Calculations on monoclinic Mg$_8$Pd$_2$Ag$_4$SnSi (No. 12) (under 9 GPa pressure) with r2SCAN yield a density of electronic states g(E) within roughly 0.4 eV on either side of the Fermi level of 0.254 states/eV per atom.
Calculations on orthorhombic LuFeSi (lutetium iron silicide) (No. 62) (constrained to the ScFeSi lattice) with PBEsol yield a density of electronic states g(E) within roughly 0.4 eV on either side of the Fermi level of 0.897 states/eV per atom.
Calculations on tetragonal Co$_3$PtN (cobalt platinum nitride) (No. 115) with LDA (remark: not the ground state) yield a density of electronic states g(E) within roughly 0.4 eV on either side of the Fermi level of 1.755 states/eV per atom and a largest atomic spin magnetic moment of 0.858 μB.
With r2SCAN, we obtain for SiCP2 (P21) a density of electronic states g(E) within roughly 0.4 eV on either side of the Fermi level of 0.227 states/eV per atom.
Calculations on rhombohedral intermetallic W$_6$Cu$_7$ (No. 166) with optB88-vdW yield a density of electronic states g(E) within roughly 0.4 eV on either side of the Fermi level of 0.723 states/eV per atom.
Calculations on triclinic Cu$_2$CdSnTe$_4$ (copper cadmium tin telluride) (No. 1) with LDA yield a density of electronic states g(E) within roughly 0.4 eV on either side of the Fermi level of 0.336 states/eV per atom.
Calculations on orthorhombic intermetallic Zn$_5$MnPt$_6$ (No. 71) with HSE06 (remark: not the ground state) yield a density of electronic states g(E) within roughly 0.4 eV on either side of the Fermi level of 0.187 states/eV per atom, a spin polarization ratio near the Fermi energy of -2.78 % and a largest atomic spin magnetic moment of 4.385 μB.
Calculations on orthorhombic Zr$_2$WReS$_8$ (zirconium tungsten rhenium sulfide) (No. 25) (+1.5% [100]/[001] shear strain) with vdW-DF3-opt2 yield a density of electronic states g(E) within roughly 0.4 eV on either side of the Fermi level of 0.434 states/eV per atom, a strain energy of 0.570 meV per atom and a shearing stress of 0.635 GPa.
Calculations on cubic LiScPdGe (lithium scandium palladium germanide) (No. 215) with SCAN yield a density of electronic states g(E) within roughly 0.4 eV on either side of the Fermi level of 0.419 states/eV per atom.
Calculations on tetragonal intermetallic TiCoNiAl (No. 131) with HISS yield a density of electronic states g(E) within roughly 0.4 eV on either side of the Fermi level of 0.456 states/eV per atom.
Calculations on La4BiAs2Te (Imma) with PBEsol yield a density of electronic states g(E) within roughly 0.4 eV on either side of the Fermi level of 0.325 states/eV per atom and a configurational energy (P2/m ordering taken as zero) of 30.48 meV per atom.
With SCAN+rVV10, we obtain for hexagonal Ru$_3$GaGe$_2$ (ruthenium gallium germanide) (No. 194) a density of electronic states g(E) within roughly 0.4 eV on either side of the Fermi level of 1.162 states/eV per atom.
Calculations on monoclinic MnTiVSe$_4$ (manganese titanium vanadium selenide) (No. 8) (up-down-up-down spin configuration) with WC yield a density of electronic states g(E) within roughly 0.4 eV on either side of the Fermi level of 0.663 states/eV per atom, a largest atomic spin magnetic moment of 3.428 μB and an energy relative to the ferromagnetically initialized state of -16.48 meV per Mn atom.
Calculations on trigonal Nb$_2$Re$_2$S$_5$Te$_3$ (No. 156) ((0001) plane strained biaxially by +2%) with HSE06+D3(BJ) yield a density of electronic states g(E) within roughly 0.4 eV on either side of the Fermi level of 0.389 states/eV per atom.
Calculations on trigonal Zr$_2$Pt$_2$Se$_5$Te$_3$ (No. 156) (biaxially strained by +2.4% in the (0001) plane, cell otherwise fixed) with TASK yield a density of electronic states g(E) within roughly 0.4 eV on either side of the Fermi level of 0.269 states/eV per atom.
Calculations on ScCrO4 (I41/amd) (started as Fddd) with PBEsol yield a density of electronic states g(E) within roughly 0.4 eV on either side of the Fermi level of 0.407 states/eV per atom, a spin polarization ratio near the Fermi energy of 89.28 % and an energy per atom referenced to the I41/amd structure of 0.000 meV per atom.